[DFT (LDA)] AlGaInAs3 in Pm, No. 6, zinc replacing aluminum (site 1 of 2), 1 in 4 (remark: doubtful: it includes the strain energy of another functional's geometry): substitution energy = 1.08 eV